Computed values

- SnReS2Se2 (No. 156), -1% biaxial strain in the (0001) plane: r2SCAN+D3(BJ) average volume per atom 21.2 A^3/atom